## Cs2CdPbBr6 (space group P4/mmm)
PET-OMat-S (machine-learned potential) results
mixing enthalpy with respect to Pm$\bar{3}$m CsPbBr$_{3}$ and Pm$\bar{3}$m CsCdBr$_{3}$: 0.741 meV atom⁻¹